Simulation summary

When Cd substituting for Na in NaBaGaF6 (P312) (1 in 6) is calculated with DFT (r2SCAN), the net magnetic moment of the simulation cell (spin only) is 1 μB and the largest on-site spin moment is 0.280 μB.
When Mn substituting for Al in 2H-CuAlO2 (P63/mmc) (1 in 8) is calculated with DFT (r2SCAN), the net magnetic moment of the simulation cell (spin only) is 4 μB and the largest on-site spin moment is 3.577 μB.
We ran DFT (r2SCAN) on P substituting for O in Sr2OBr2 (Ibam) (1 in 6) and found that its net magnetic moment of the simulation cell (spin only) is 1 μB.
When a neutral Cl vacancy in a sheet of CdCl2 (36-atom cell) is calculated with WC, the net magnetic moment of the simulation cell (spin only) is 1 μB and the largest on-site spin moment is 0.056 μB.
We ran DFT-PBEsol on a neutral Ta interstitial in LuTaO4 (P21/c) (48-atom cell) and found that its net magnetic moment of the simulation cell (spin only) is 0.992 μB and its largest on-site spin moment is 0.172 μB.
We ran r2SCAN+D3(BJ) on the Te<sub>Br</sub>[0] defect in Sr<sub>2</sub>TeBr<sub>2</sub> (R-3m) (35-atom simulation cell) and found that its net magnetic moment of the simulation cell (spin only) is 1 μB and its largest on-site spin moment is 0.624 μB.
We ran DFT (r2SCAN) on a neutral Cl vacancy in vacancy-ordered double perovskite K2TiCl6 (Fm-3m) (36-atom cell) and found that its net magnetic moment of the simulation cell (spin only) is 1 μB and its largest on-site spin moment is 0.404 μB.
We ran r2SCAN+D3(BJ)-ATM on the W<sub>Zn</sub> defect in ZnTe (P6<sub>4</sub>22) (site fraction 1/12) and found that its net magnetic moment of the simulation cell (spin only) is 4 μB and its largest on-site spin moment is 2.692 μB.
We ran r2SCAN+rVV10 on the Zn<sub>Al</sub> defect (next to 3 P and 1 Sb) in AlGa<sub>3</sub>P<sub>3</sub>Sb (P3m1) (site fraction 1/6) (remark: doubtful) and found that its net magnetic moment of the simulation cell (spin only) is 0.250 μB and its largest on-site spin moment is 0.034 μB.
We ran N12 on the V<sub>Sc</sub>[0] defect (site 2 of 2) in Ga<sub>2</sub>In<sub>3</sub>Sc<sub>3</sub>N<sub>8</sub> (P2/m) (32-atom simulation cell) and found that its net magnetic moment of the simulation cell (spin only) is 2.976 μB and its largest on-site spin moment is 0.231 μB.
When the Pb<sub>Ni</sub> defect in ilmenite-type TiNiO<sub>3</sub> (site fraction 1/8) is calculated with DFT (LDA) (remark: not the ground state), the net magnetic moment of the simulation cell (spin only) is 14 μB and the largest on-site spin moment is 1.505 μB.
When a Ba(La) center in rhombohedral lanthanum chromium oxide (on 1 of 8 sublattice sites) is calculated with DFT-PBEsol (remark: doubtful), the net magnetic moment of the simulation cell (spin only) is 0.001 μB and the largest on-site spin moment is 2.062 μB.